Formula	Case	Functional	Remark	Result
Si(nPr)Cl3 adsorbed on dried amorphous SiO2, with strained, exposed Si and 1.4 free OH per nm²	associative (non-dissociative) adsorption at 0.69 nm⁻²	r2SCAN+rVV10	one small patch, and a learned potential made the glass; the surface is metastable, as it has a lower form; at best metastable, as a reacted form is lower in r2SCAN+rVV10	shortest hydrogen bond (O-H···Cl, from the surface's H to the acceptor) 2.55 Å; largest change in Si-Cl bond length on adsorption 0.020 Å
CH2CHCH2* + O* → CH2CHCH* + OH* step on the (211) surface of Ir	-	RPBE//rev-vdW-DF2	not checked against measurements	reaction energy (each species adsorbed separately) 0.33 eV